Relaxed structures from a DFT study of Zn(C2H5)2 adsorbed on Ru(0001) precovered with 3.1 Me-amd per nm²

They can include metastable forms and reference structures, such as a clean host or a free molecule. Learned potentials proposed many of the starting structures, and made any amorphous part.

A slab (C24H55N10Ru100Zn), relaxed in rev-vdW-DF2 with the first 50 atoms held:
190
Lattice="13.5531 0 0 -6.7765 11.7373 0 0 0 27.5" pbc="T T F"
Ru 0 1.565 6
Ru 2.711 1.565 6
Ru 5.421 1.565 6
Ru 8.132 1.565 6
Ru 10.842 1.565 6
Ru -1.355 3.912 6
Ru 1.355 3.912 6
Ru 4.066 3.912 6
Ru 6.777 3.912 6
Ru 9.487 3.912 6
Ru -2.711 6.26 6
Ru 0 6.26 6
Ru 2.711 6.26 6
Ru 5.421 6.26 6
Ru 8.132 6.26 6
Ru -4.066 8.607 6
Ru -1.355 8.607 6
Ru 1.355 8.607 6
Ru 4.066 8.607 6
Ru 6.776 8.607 6
Ru -5.421 10.955 6
Ru -2.711 10.955 6
Ru 0 10.955 6
Ru 2.711 10.955 6
Ru 5.421 10.955 6
Ru 1.355 0.782 8.138
Ru 4.066 0.782 8.138
Ru 6.777 0.782 8.138
Ru 9.487 0.782 8.138
Ru 12.198 0.782 8.138
Ru 0 3.13 8.138
Ru 2.711 3.13 8.138
Ru 5.421 3.13 8.138
Ru 8.132 3.13 8.138
Ru 10.843 3.13 8.138
Ru -1.355 5.477 8.138
Ru 1.355 5.477 8.138
Ru 4.066 5.477 8.138
Ru 6.777 5.477 8.138
Ru 9.487 5.477 8.138
Ru -2.711 7.825 8.138
Ru 0 7.825 8.138
Ru 2.711 7.825 8.138
Ru 5.421 7.825 8.138
Ru 8.132 7.825 8.138
Ru -4.066 10.172 8.138
Ru -1.355 10.172 8.138
Ru 1.355 10.172 8.138
Ru 4.066 10.172 8.138
Ru 6.777 10.172 8.138
Ru 0.005 1.553 10.262
Ru 2.704 1.575 10.273
Ru 5.416 1.551 10.258
Ru 8.126 1.564 10.271
Ru 10.844 1.567 10.268
Ru -1.365 3.904 10.268
Ru 1.352 3.914 10.28
Ru 4.046 3.925 10.279
Ru 6.783 3.914 10.254
Ru 9.479 3.901 10.286
Ru -2.725 6.259 10.273
Ru 0.019 6.263 10.267
Ru 2.712 6.259 10.262
Ru 5.412 6.264 10.268
Ru 8.143 6.268 10.278
Ru -4.064 8.593 10.293
Ru -1.354 8.606 10.283
Ru 1.341 8.607 10.276
Ru 4.074 8.602 10.264
Ru 6.783 8.609 10.307
Ru 2.708 10.947 10.26
Ru -5.426 10.955 10.28
Ru -2.714 10.962 10.258
Ru 0.003 10.968 10.278
Ru 5.424 10.951 10.267
Ru 4.07 0.798 12.299
Ru 12.182 0.793 12.302
Ru -0.008 3.126 12.346
Ru 5.365 3.144 12.282
Ru 10.857 3.12 12.313
Ru 2.7 3.155 12.342
Ru -1.336 5.432 12.288
Ru 1.365 5.45 12.342
Ru 6.781 5.455 12.283
Ru -4.044 10.184 12.301
Ru 1.362 10.183 12.307
Ru 4.05 10.177 12.291
Ru 1.384 0.769 12.398
Ru 6.781 0.834 12.375
Ru 9.499 0.774 12.39
Ru 8.096 3.081 12.351
Ru 9.466 5.449 12.404
Ru 4.082 5.513 12.399
Ru -2.646 7.83 12.37
Ru -0.039 7.814 12.363
Ru 5.406 7.767 12.354
Ru 8.19 7.814 12.408
Ru 2.693 7.854 12.372
Ru -1.362 10.185 12.389
Ru 6.765 10.222 12.398
N -1.268 7.7 14.237
N 7.317 1.978 14.253
H 5.56 3.208 14.325
H 6.536 5.457 14.317
H -1.553 5.578 14.316
N 4.784 6.683 14.253
N 8.797 7.759 14.441
N 1.485 0.513 14.486
N 9.345 0.885 14.473
N 9.275 5.495 14.494
N 2.874 7.962 14.455
H -4.459 9.843 14.485
N -1.37 9.994 14.472
N 6.605 10.648 14.453
H 3.164 1.75 14.606
Zn 0.901 3.997 14.592
H 1.252 9.262 14.641
H 4.81 9.597 14.597
H 11.276 0.164 14.704
H 4.996 0.267 14.711
H 9.74 3.469 14.661
H -1.654 3.241 14.84
C 8.28 1.397 15.046
C 6.255 2.654 15
C 5.868 6.041 14.993
C -1.237 6.431 14.964
C 3.883 7.357 15.046
C -1.258 8.813 15.04
C 9.022 6.631 15.135
C -6.186 11.509 15.139
H -0.59 1.881 15.156
C -4.556 8.992 15.185
C 5.726 9.769 15.19
C 10.41 0.402 15.334
C 2.389 1.334 15.273
C 9.485 4.314 15.315
C 1.925 8.674 15.288
H 6.2 8.783 15.337
C -1.47 11.155 15.334
C -0.73 2.95 15.36
H -0.235 6.195 15.355
H 6.517 6.773 15.498
H 5.619 1.969 15.583
H 2.267 5.857 15.595
H 1.865 2.186 15.737
H 6.66 3.422 15.681
H 5.489 5.307 15.723
H -1.969 6.407 15.787
H -3.634 8.966 15.784
H -0.498 11.403 15.794
H 8.579 4.042 15.886
H 1.32 7.962 15.876
H 8.157 9.221 15.857
H 3.336 11.227 15.88
H 3.784 3.825 15.962
H 10.308 4.452 16.04
H 2.417 9.366 15.995
H 2.896 0.765 16.072
H 10.722 1.166 16.067
C 1.911 4.941 16.077
H -2.215 11.014 16.138
H 5.426 10.163 16.172
C 4.044 7.473 16.546
C -1.095 8.707 16.541
C 8.161 1.35 16.553
C -6.35 11.632 16.643
C 3.076 4.195 16.723
C 8.967 6.642 16.651
H 1.171 5.23 16.846
H -0.664 7.75 16.85
H 4.177 8.527 16.833
H 12.938 0.144 16.892
H 8.383 0.335 16.918
H 7.172 1.636 16.92
C -0.828 3.235 16.857
H 4.894 6.909 16.936
H -0.437 9.509 16.906
H 8.903 2.018 17.024
H 8.384 5.784 17.014
H 8.499 7.554 17.038
H 1.051 0.687 17.06
H -1.022 4.3 17.066
H -3.586 6.555 17.11
H 3.136 7.114 17.052
H -2.058 8.823 17.067
H -6.105 10.693 17.165
H 11.906 2.663 17.344
H 2.738 3.318 17.299
H 0.099 2.979 17.397
H 3.654 4.82 17.432

A slab (C24H55N10Ru100Zn), relaxed in rev-vdW-DF2 with the first 50 atoms held:
190
Lattice="13.5531 0 0 -6.7765 11.7373 0 0 0 27.5" pbc="T T F"
Ru 0 1.565 6
Ru 2.711 1.565 6
Ru 5.421 1.565 6
Ru 8.132 1.565 6
Ru 10.842 1.565 6
Ru -1.355 3.912 6
Ru 1.355 3.912 6
Ru 4.066 3.912 6
Ru 6.777 3.912 6
Ru 9.487 3.912 6
Ru -2.711 6.26 6
Ru 0 6.26 6
Ru 2.711 6.26 6
Ru 5.421 6.26 6
Ru 8.132 6.26 6
Ru -4.066 8.607 6
Ru -1.355 8.607 6
Ru 1.355 8.607 6
Ru 4.066 8.607 6
Ru 6.776 8.607 6
Ru -5.421 10.955 6
Ru -2.711 10.955 6
Ru 0 10.955 6
Ru 2.711 10.955 6
Ru 5.421 10.955 6
Ru 1.355 0.782 8.138
Ru 4.066 0.782 8.138
Ru 6.777 0.782 8.138
Ru 9.487 0.782 8.138
Ru 12.198 0.782 8.138
Ru 0 3.13 8.138
Ru 2.711 3.13 8.138
Ru 5.421 3.13 8.138
Ru 8.132 3.13 8.138
Ru 10.843 3.13 8.138
Ru -1.355 5.477 8.138
Ru 1.355 5.477 8.138
Ru 4.066 5.477 8.138
Ru 6.777 5.477 8.138
Ru 9.487 5.477 8.138
Ru -2.711 7.825 8.138
Ru 0 7.825 8.138
Ru 2.711 7.825 8.138
Ru 5.421 7.825 8.138
Ru 8.132 7.825 8.138
Ru -4.066 10.172 8.138
Ru -1.355 10.172 8.138
Ru 1.355 10.172 8.138
Ru 4.066 10.172 8.138
Ru 6.777 10.172 8.138
Ru -0.012 1.577 10.268
Ru 2.717 1.581 10.262
Ru 5.424 1.566 10.269
Ru 8.129 1.551 10.26
Ru 10.859 1.566 10.277
Ru -1.358 3.91 10.275
Ru 1.36 3.918 10.266
Ru 4.066 3.914 10.262
Ru 6.769 3.924 10.261
Ru 9.504 3.916 10.285
Ru -2.709 6.248 10.281
Ru -0.005 6.257 10.265
Ru 2.701 6.268 10.266
Ru 5.426 6.257 10.266
Ru 8.135 6.262 10.296
Ru -4.082 8.611 10.274
Ru -1.346 8.616 10.283
Ru 1.354 8.614 10.273
Ru 4.059 8.603 10.263
Ru 6.784 8.615 10.281
Ru -5.414 10.938 10.268
Ru -0.015 10.944 10.286
Ru 2.708 10.948 10.26
Ru -2.716 10.956 10.267
Ru 5.422 10.955 10.283
Ru 1.385 0.815 12.273
Ru 6.8 0.766 12.315
Ru 9.455 0.753 12.296
Ru 8.14 3.085 12.282
Ru 2.703 3.151 12.301
Ru -1.328 5.505 12.319
Ru 1.346 5.501 12.303
Ru -2.682 7.797 12.29
Ru 2.686 7.824 12.317
Ru 5.394 7.829 12.294
Ru 1.332 10.173 12.339
Ru 12.219 0.728 12.373
Ru 4.066 0.807 12.377
Ru 10.875 3.065 12.399
Ru 0.004 3.162 12.405
Ru 5.464 3.162 12.351
Ru 6.762 5.428 12.355
Ru 4.047 5.496 12.402
Ru 9.51 5.505 12.406
Ru 0.01 7.836 12.372
Ru 8.094 7.789 12.392
Ru 4.066 10.148 12.407
Ru -4.018 10.178 12.364
Ru -1.387 10.175 12.402
Ru 6.768 10.212 12.354
H 8.192 3.481 14.225
N 6.167 4.187 14.216
N 6.29 11.328 14.218
H 1.281 0.826 14.274
N -2.905 10.147 14.26
H 9.361 1.395 14.426
N 11.192 2.435 14.422
N 7.73 7.285 14.419
H -2.91 8.024 14.377
H 5.921 8.348 14.407
N 3.947 0.708 14.457
N -0.192 3.235 14.493
N 4.241 5.428 14.505
N 9.518 5.829 14.49
N 4.291 10.202 14.501
H 3.818 2.776 14.616
H 1.721 4.034 14.646
H -2.112 5.041 14.664
Zn 0.188 9.329 14.672
H 2.627 6.709 14.8
H 2.614 9.002 14.764
C 0.665 0.152 14.921
C 7.277 3.501 14.878
C 5.238 4.76 15.048
C -3.051 8.913 15.026
C 5.337 10.783 15.045
C -2.896 11.273 15.045
C 10.115 1.774 15.147
C -1.282 2.812 15.13
C 8.587 6.54 15.127
H 0.578 6.748 15.094
C 6.65 7.938 15.134
H 1.269 11.616 15.088
H 7.035 2.465 15.173
H 6.316 0.011 15.263
C 3.939 1.907 15.278
C 0.885 3.772 15.31
C -2.96 5.306 15.312
H -5.439 11.096 15.284
C 3.328 6.117 15.402
C 3.337 9.549 15.384
H -4.064 8.835 15.451
C 0.408 11.157 15.601
H 10.455 0.91 15.738
H -0.973 7.24 15.721
C 0.083 7.536 15.678
H 7.016 8.796 15.728
H 0.378 0.806 15.759
H 4.89 2.014 15.828
H 9.563 2.459 15.821
H 7.657 4.06 15.75
H 0.576 4.686 15.849
H 6.094 7.256 15.799
H -2.298 8.816 15.823
H 10.281 4.402 15.863
H 3.109 1.913 16.005
H 2.74 5.423 16.024
H -2.595 6.043 16.048
H 3.83 8.819 16.047
H 2.787 10.273 16
H 1.255 3.039 16.053
H 3.868 6.795 16.086
C 5.524 10.856 16.544
C -2.953 11.128 16.545
C -1.297 2.842 16.645
C 5.313 4.608 16.55
C 8.563 6.534 16.643
H 6.538 10.551 16.841
H 12.163 0.149 16.905
H 5.975 3.795 16.862
H -2.126 10.497 16.896
H -3.888 10.638 16.864
H -1.148 3.878 16.991
H 4.312 4.404 16.958
H 5.665 5.533 17.037
H 8.7 5.52 17.046
H 7.635 6.944 17.049
H 9.392 7.144 17.041
H 3.901 0.352 17.059
H -0.472 2.256 17.081
H 11.315 2.479 17.069
C 0.668 7.635 17.09
H 1.715 7.981 17.09
H 4.81 10.225 17.079
C 0.587 11.261 17.119
H 7.452 0.575 17.464
H 1.493 10.741 17.472
H 0.659 6.661 17.622
H 0.107 8.345 17.718
H -0.249 10.817 17.683

A slab (C24H55N10Ru100Zn), relaxed in rev-vdW-DF2 with the first 50 atoms held:
190
Lattice="13.5531 0 0 -6.7765 11.7373 0 0 0 27.5" pbc="T T F"
Ru 0 1.565 6
Ru 2.711 1.565 6
Ru 5.421 1.565 6
Ru 8.132 1.565 6
Ru 10.842 1.565 6
Ru -1.355 3.912 6
Ru 1.355 3.912 6
Ru 4.066 3.912 6
Ru 6.777 3.912 6
Ru 9.487 3.912 6
Ru -2.711 6.26 6
Ru 0 6.26 6
Ru 2.711 6.26 6
Ru 5.421 6.26 6
Ru 8.132 6.26 6
Ru -4.066 8.607 6
Ru -1.355 8.607 6
Ru 1.355 8.607 6
Ru 4.066 8.607 6
Ru 6.776 8.607 6
Ru -5.421 10.955 6
Ru -2.711 10.955 6
Ru 0 10.955 6
Ru 2.711 10.955 6
Ru 5.421 10.955 6
Ru 1.355 0.782 8.138
Ru 4.066 0.782 8.138
Ru 6.777 0.782 8.138
Ru 9.487 0.782 8.138
Ru 12.198 0.782 8.138
Ru 0 3.13 8.138
Ru 2.711 3.13 8.138
Ru 5.421 3.13 8.138
Ru 8.132 3.13 8.138
Ru 10.843 3.13 8.138
Ru -1.355 5.477 8.138
Ru 1.355 5.477 8.138
Ru 4.066 5.477 8.138
Ru 6.777 5.477 8.138
Ru 9.487 5.477 8.138
Ru -2.711 7.825 8.138
Ru 0 7.825 8.138
Ru 2.711 7.825 8.138
Ru 5.421 7.825 8.138
Ru 8.132 7.825 8.138
Ru -4.066 10.172 8.138
Ru -1.355 10.172 8.138
Ru 1.355 10.172 8.138
Ru 4.066 10.172 8.138
Ru 6.777 10.172 8.138
Ru -0.002 1.567 10.277
Ru 2.711 1.565 10.267
Ru 5.42 1.56 10.262
Ru 8.124 1.558 10.261
Ru 10.854 1.578 10.28
Ru -1.354 3.899 10.269
Ru 1.363 3.919 10.268
Ru 4.063 3.901 10.261
Ru 6.763 3.912 10.259
Ru 9.485 3.908 10.285
Ru -2.718 6.249 10.269
Ru 0.01 6.256 10.263
Ru 2.711 6.265 10.279
Ru 5.422 6.264 10.26
Ru 8.139 6.254 10.28
Ru -4.082 8.6 10.264
Ru -1.337 8.609 10.28
Ru 1.352 8.606 10.287
Ru 4.062 8.601 10.258
Ru 6.784 8.605 10.286
Ru -2.704 10.947 10.275
Ru -0.011 10.947 10.276
Ru -5.418 10.951 10.281
Ru 2.708 10.956 10.254
Ru 5.439 10.966 10.287
Ru 1.371 0.794 12.304
Ru 6.775 0.76 12.314
Ru 9.446 0.767 12.294
Ru 2.724 3.132 12.3
Ru 5.401 3.118 12.3
Ru 6.765 5.444 12.295
Ru -1.305 5.491 12.288
Ru 1.355 5.488 12.319
Ru -2.702 7.779 12.292
Ru 5.364 7.829 12.329
Ru -4.009 10.149 12.341
Ru 1.334 10.191 12.345
Ru 4.043 10.198 12.292
Ru 4.05 0.774 12.421
Ru 12.18 0.845 12.395
Ru 0.038 3.134 12.399
Ru 8.094 3.101 12.382
Ru 10.798 3.15 12.37
Ru 9.498 5.414 12.369
Ru 4.09 5.451 12.406
Ru 0.037 7.829 12.363
Ru 2.74 7.85 12.394
Ru 8.079 7.799 12.391
Ru -1.372 10.163 12.408
Ru 6.842 10.168 12.392
H -2.268 7.837 14.18
N 4.116 7.966 14.167
N -2.714 9.947 14.181
H 4.661 10.04 14.154
N 10.065 4.483 14.284
H 10.046 0.352 14.394
N 11.814 1.485 14.404
H -1.595 5.432 14.364
N 7.609 7.776 14.443
N 3.822 0.48 14.506
N -0.002 3.013 14.496
N 8.203 3.119 14.469
N 4.241 5.692 14.5
H 7.469 5.683 14.499
N 7.258 10.057 14.472
H 0.634 0.399 14.554
Zn 0.641 9.117 14.64
H 6.692 1.685 14.666
H 3.26 2.453 14.722
H 1.602 4.338 14.665
H 4.894 3.767 14.841
C -2.708 8.641 14.839
C 4.145 9.279 14.812
C -2.439 5.16 15.035
C 4.074 6.891 15.014
C -2.921 11.011 15.025
C 10.733 0.83 15.123
C -0.903 2.26 15.123
C 9.143 3.831 15.06
C 7.409 8.906 15.129
H 3.153 9.64 15.098
C 7.574 6.536 15.196
H -0.386 6.705 15.18
H -3.708 8.328 15.169
C -6.301 11.288 15.241
C 7.318 2.325 15.309
C 0.856 3.857 15.318
C 3.487 1.598 15.369
C 4.478 4.601 15.42
H 1.337 6.845 15.424
H -2.785 6.1 15.503
H 1.747 11.359 15.481
C 0.375 7.34 15.642
H 10.132 1.528 15.723
H -1.994 8.603 15.678
H 4.814 9.294 15.692
H 6.286 11.448 15.748
H 11.078 0.012 15.786
H -1.996 4.523 15.814
H 0.289 4.664 15.815
H 8.51 6.378 15.763
H 6.642 2.954 15.915
H 3.555 4.256 15.918
H 6.731 6.489 15.906
H 2.594 1.398 15.984
H 7.886 1.673 15.991
H 4.325 1.87 16.036
C 1.245 10.543 16.014
H -5.506 11.327 16
H 1.392 3.286 16.097
H 5.206 4.877 16.206
H -0.614 11.638 16.339
C 3.811 7.069 16.49
C -3.124 10.737 16.493
C -0.919 2.245 16.638
C 9.18 3.931 16.57
C 7.335 8.839 16.643
H 2.003 10.039 16.642
H -3.992 10.084 16.649
H 3.277 8.005 16.692
H 9.675 4.845 16.914
H 3.193 6.242 16.867
H -2.258 10.207 16.907
C 0.158 11.11 16.919
H 11.828 1.63 17.049
H 0.035 1.836 17.009
H 9.711 3.079 17.027
H 8.16 3.924 16.977
H 6.434 8.291 16.956
H -1.004 3.256 17.064
H 4.741 7.071 17.084
C 0.149 7.468 17.146
H 8.192 8.29 17.066
H 7.288 9.827 17.109
H -3.257 11.652 17.076
H -0.846 7.885 17.384
H -0.337 10.322 17.506
H 0.888 8.129 17.628
H 7.334 0.1 17.655
H 0.205 6.49 17.668

A slab (C24H55N10Ru100Zn), relaxed in rev-vdW-DF2 with the first 50 atoms held:
190
Lattice="13.5531 0 0 -6.7765 11.7373 0 0 0 27.5" pbc="T T F"
Ru 0 1.565 6
Ru 2.711 1.565 6
Ru 5.421 1.565 6
Ru 8.132 1.565 6
Ru 10.842 1.565 6
Ru -1.355 3.912 6
Ru 1.355 3.912 6
Ru 4.066 3.912 6
Ru 6.777 3.912 6
Ru 9.487 3.912 6
Ru -2.711 6.26 6
Ru 0 6.26 6
Ru 2.711 6.26 6
Ru 5.421 6.26 6
Ru 8.132 6.26 6
Ru -4.066 8.607 6
Ru -1.355 8.607 6
Ru 1.355 8.607 6
Ru 4.066 8.607 6
Ru 6.776 8.607 6
Ru -5.421 10.955 6
Ru -2.711 10.955 6
Ru 0 10.955 6
Ru 2.711 10.955 6
Ru 5.421 10.955 6
Ru 1.355 0.782 8.138
Ru 4.066 0.782 8.138
Ru 6.777 0.782 8.138
Ru 9.487 0.782 8.138
Ru 12.198 0.782 8.138
Ru 0 3.13 8.138
Ru 2.711 3.13 8.138
Ru 5.421 3.13 8.138
Ru 8.132 3.13 8.138
Ru 10.843 3.13 8.138
Ru -1.355 5.477 8.138
Ru 1.355 5.477 8.138
Ru 4.066 5.477 8.138
Ru 6.777 5.477 8.138
Ru 9.487 5.477 8.138
Ru -2.711 7.825 8.138
Ru 0 7.825 8.138
Ru 2.711 7.825 8.138
Ru 5.421 7.825 8.138
Ru 8.132 7.825 8.138
Ru -4.066 10.172 8.138
Ru -1.355 10.172 8.138
Ru 1.355 10.172 8.138
Ru 4.066 10.172 8.138
Ru 6.777 10.172 8.138
Ru 0.002 1.564 10.265
Ru 2.711 1.567 10.264
Ru 5.421 1.561 10.262
Ru 8.121 1.565 10.263
Ru 10.855 1.574 10.264
Ru -1.362 3.906 10.264
Ru 1.371 3.921 10.264
Ru 4.065 3.904 10.262
Ru 6.771 3.913 10.267
Ru 9.49 3.908 10.302
Ru -2.717 6.244 10.281
Ru 0.004 6.25 10.263
Ru 2.712 6.266 10.278
Ru 5.423 6.265 10.264
Ru 8.146 6.252 10.29
Ru -4.084 8.598 10.267
Ru -1.339 8.61 10.283
Ru 1.35 8.605 10.286
Ru 4.062 8.6 10.258
Ru 6.786 8.602 10.288
Ru -2.704 10.947 10.274
Ru -0.012 10.947 10.277
Ru -5.415 10.95 10.275
Ru 2.704 10.951 10.251
Ru 5.44 10.96 10.28
Ru 1.37 0.801 12.298
Ru 6.774 0.761 12.315
Ru 9.441 0.76 12.281
Ru 2.723 3.134 12.3
Ru 5.403 3.124 12.301
Ru 6.761 5.449 12.302
Ru -1.313 5.485 12.301
Ru 1.353 5.49 12.317
Ru -2.703 7.782 12.294
Ru 5.362 7.838 12.335
Ru -4.01 10.157 12.339
Ru 1.33 10.185 12.341
Ru 4.044 10.197 12.289
Ru 4.048 0.782 12.414
Ru 12.186 0.828 12.356
Ru 0.04 3.15 12.387
Ru 8.092 3.115 12.387
Ru 10.85 3.069 12.372
Ru 9.51 5.4 12.414
Ru 4.09 5.457 12.409
Ru 0.028 7.82 12.363
Ru 8.075 7.811 12.406
Ru 2.737 7.851 12.392
Ru -1.376 10.168 12.411
Ru 6.839 10.18 12.383
H -2.319 7.865 14.191
N 4.099 7.986 14.171
N -2.726 9.979 14.184
H 4.621 10.073 14.16
H 9.871 0.521 14.285
N 11.595 1.778 14.264
N 9.825 4.772 14.439
H 0.495 0.489 14.51
N 3.811 0.514 14.496
N -0.082 3.115 14.481
N 8.115 3.209 14.477
N 4.228 5.712 14.504
H -1.887 5.757 14.486
H 7.369 5.772 14.542
N 7.564 7.856 14.46
N 7.206 10.138 14.462
H 6.564 1.805 14.605
Zn 0.635 9.11 14.631
H 3.246 2.487 14.704
H 1.607 4.318 14.7
C 4.114 9.301 14.815
H 4.898 3.791 14.85
C -2.726 8.681 14.852
C 10.557 1.05 14.988
C 4.057 6.91 15.018
C -2.939 11.047 15.021
C -1.058 2.444 15.058
C 8.982 3.981 15.129
H -0.341 6.657 15.113
C 7.359 8.996 15.133
H 3.119 9.652 15.1
C -2.66 5.403 15.195
C 7.462 6.631 15.231
H -3.724 8.385 15.203
C -6.425 11.381 15.207
C 7.255 2.346 15.275
C 0.824 3.873 15.333
C 3.467 1.632 15.353
C 4.475 4.623 15.427
H 1.364 6.86 15.413
H 1.773 11.317 15.531
H 10.965 0.247 15.63
H 9.926 1.707 15.601
C 0.378 7.316 15.607
H -1.993 8.637 15.675
H 4.781 9.322 15.696
H 6.137 11.512 15.678
H 7.836 1.591 15.829
H 0.303 4.701 15.843
H -2.995 6.287 15.771
H 3.556 4.273 15.927
H -2.162 4.71 15.889
H 8.359 6.459 15.852
H 6.58 6.621 15.891
H 2.568 1.432 15.96
H 4.299 1.906 16.028
H 6.645 2.907 16.006
C 1.228 10.509 16.033
H -5.658 11.47 15.994
H 1.306 3.239 16.098
H 5.202 4.906 16.211
H -0.639 11.611 16.266
C 3.791 7.089 16.494
C -3.173 10.79 16.487
C -1.129 2.391 16.569
C 8.957 3.986 16.645
C 7.275 8.945 16.647
H -4.114 10.245 16.635
H 3.249 8.02 16.694
H 1.947 9.986 16.693
H 11.501 1.942 16.945
H 3.18 6.257 16.87
H -2.379 10.16 16.903
C 0.107 11.09 16.886
H -0.284 1.799 16.963
H -1.03 3.394 17.009
H 7.944 4.243 16.994
H 6.366 8.412 16.965
H 9.184 2.995 17.069
H 9.653 4.71 17.08
H 4.72 7.099 17.089
C 0.106 7.422 17.106
H 8.124 8.392 17.078
H 7.237 9.939 17.101
H -3.202 11.712 17.073
H -0.908 7.804 17.321
H -0.415 10.306 17.456
H 7.25 0.087 17.632
H 0.178 6.441 17.621
H 0.811 8.099 17.614

A slab (C24H55N10Ru100Zn), relaxed in rev-vdW-DF2 with the first 50 atoms held:
190
Lattice="13.5531 0 0 -6.7765 11.7373 0 0 0 27.5" pbc="T T F"
Ru 0 1.565 6
Ru 2.711 1.565 6
Ru 5.421 1.565 6
Ru 8.132 1.565 6
Ru 10.842 1.565 6
Ru -1.355 3.912 6
Ru 1.355 3.912 6
Ru 4.066 3.912 6
Ru 6.777 3.912 6
Ru 9.487 3.912 6
Ru -2.711 6.26 6
Ru 0 6.26 6
Ru 2.711 6.26 6
Ru 5.421 6.26 6
Ru 8.132 6.26 6
Ru -4.066 8.607 6
Ru -1.355 8.607 6
Ru 1.355 8.607 6
Ru 4.066 8.607 6
Ru 6.776 8.607 6
Ru -5.421 10.955 6
Ru -2.711 10.955 6
Ru 0 10.955 6
Ru 2.711 10.955 6
Ru 5.421 10.955 6
Ru 1.355 0.782 8.138
Ru 4.066 0.782 8.138
Ru 6.777 0.782 8.138
Ru 9.487 0.782 8.138
Ru 12.198 0.782 8.138
Ru 0 3.13 8.138
Ru 2.711 3.13 8.138
Ru 5.421 3.13 8.138
Ru 8.132 3.13 8.138
Ru 10.843 3.13 8.138
Ru -1.355 5.477 8.138
Ru 1.355 5.477 8.138
Ru 4.066 5.477 8.138
Ru 6.777 5.477 8.138
Ru 9.487 5.477 8.138
Ru -2.711 7.825 8.138
Ru 0 7.825 8.138
Ru 2.711 7.825 8.138
Ru 5.421 7.825 8.138
Ru 8.132 7.825 8.138
Ru -4.066 10.172 8.138
Ru -1.355 10.172 8.138
Ru 1.355 10.172 8.138
Ru 4.066 10.172 8.138
Ru 6.777 10.172 8.138
Ru 2.71 6.262 10.248
Ru 0.01 1.555 10.265
Ru 2.712 1.568 10.283
Ru 5.42 1.563 10.261
Ru 8.135 1.558 10.271
Ru 10.844 1.571 10.295
Ru -1.358 3.899 10.276
Ru 1.362 3.917 10.278
Ru 4.054 3.908 10.278
Ru 6.776 3.919 10.264
Ru 9.489 3.912 10.278
Ru -2.719 6.271 10.274
Ru 0.01 6.27 10.282
Ru 5.422 6.263 10.274
Ru 8.14 6.263 10.274
Ru -4.063 8.604 10.27
Ru -1.352 8.6 10.283
Ru 1.356 8.603 10.273
Ru 4.074 8.606 10.287
Ru 6.77 8.612 10.292
Ru -5.427 10.957 10.273
Ru -2.708 10.956 10.265
Ru -0.008 10.959 10.255
Ru 2.715 10.96 10.286
Ru 5.424 10.959 10.28
Ru 1.356 0.756 12.309
Ru 6.771 0.753 12.303
Ru 0.016 3.149 12.306
Ru 5.429 3.163 12.297
Ru -1.307 5.462 12.29
Ru 1.363 5.481 12.324
Ru 4.071 5.475 12.316
Ru 6.772 5.472 12.313
Ru 2.715 7.834 12.319
Ru 8.157 7.802 12.315
Ru 4.027 10.149 12.322
Ru -4.059 10.176 12.288
Ru -1.344 10.202 12.307
Ru 1.355 10.167 12.306
Ru 9.505 0.738 12.409
Ru 4.07 0.79 12.405
Ru 12.207 0.83 12.389
Ru 2.715 3.125 12.415
Ru 8.096 3.135 12.367
Ru 10.796 3.185 12.37
Ru 9.491 5.451 12.384
Ru -2.693 7.842 12.41
Ru 0.006 7.838 12.409
Ru 5.428 7.81 12.407
Ru 6.782 10.146 12.411
N 10.174 4.282 14.263
N 12.031 1.2 14.439
N 8.09 3.272 14.444
H -1.46 5.213 14.391
N 9.849 0.417 14.484
N 3.951 0.918 14.497
H -0.397 2.977 14.473
N 2.834 2.961 14.513
N -0.169 7.888 14.502
N 5.522 7.925 14.49
N -2.493 8 14.494
N 6.855 9.831 14.5
H 6.202 2.383 14.551
H 4.095 6.407 14.632
H 1.917 8.039 14.644
H -4.519 8.479 14.603
H -2.182 10.67 14.639
H 1.144 11.347 14.638
H -5.546 11.563 14.617
H 1.622 4.658 14.676
C 9.116 3.842 15.033
C -2.292 4.873 15.049
C 10.969 0.769 15.129
H 0.483 1.565 15.076
C -0.512 2.029 15.063
C 3.468 1.975 15.163
C 6.913 2.899 15.222
C -1.332 7.926 15.161
C 6.271 8.815 15.15
C 2.265 4.037 15.322
C 4.869 6.877 15.264
C 1.052 7.83 15.297
C -3.721 8.116 15.269
C -5.945 10.793 15.295
C 2.019 11.536 15.283
C -2.23 11.572 15.272
H 5.583 0.066 15.585
H 6.399 3.785 15.639
H -2.623 5.748 15.621
H 5.576 6.076 15.562
H -1.839 4.147 15.743
H -4.067 7.144 15.673
H 2.335 10.563 15.706
H 3.04 4.7 15.751
H 1.213 6.835 15.753
H -5.071 10.347 15.799
H 7.153 2.201 16.043
H 8.463 0.452 16.112
H -0.773 2.35 16.087
H 1.062 8.59 16.101
H -3.626 8.83 16.106
H 6.98 11.287 16.057
H 1.64 3.653 16.151
H 4.368 7.266 16.169
H -2.823 11.316 16.169
C 9.131 4.086 16.522
C 11.035 0.598 16.633
C 6.476 8.635 16.641
C 3.651 2.069 16.665
H 9.063 5.168 16.731
C -1.321 7.882 16.678
H 6.627 7.573 16.882
H 4.026 11.289 16.89
H 12.03 0.818 17.033
H 4.527 1.505 17.001
H 3.782 3.113 16.979
H 8.291 3.598 17.025
H 10.064 3.731 16.982
H -0.544 7.196 17.041
H 7.344 9.192 17.007
H -2.278 7.549 17.09
H -1.106 8.879 17.103
H 10.299 1.228 17.16
H 2.772 1.674 17.206
H 5.596 8.974 17.212
H 3.306 8.872 17.361
H -0.528 11.343 17.661
H 1.861 6.935 18.182
H 7.914 1.439 18.335
C 2.953 8.829 18.406
Zn 1.45 10.065 18.524
C -0.025 11.335 18.643
H 3.549 6.728 18.676
C 2.661 7.373 18.799
C 7.169 1.024 19.033
H 6.312 1.72 19.038
H 3.777 9.23 19.023
H -0.77 10.948 19.36
H 2.343 7.287 19.85
H 7.619 1.061 20.037
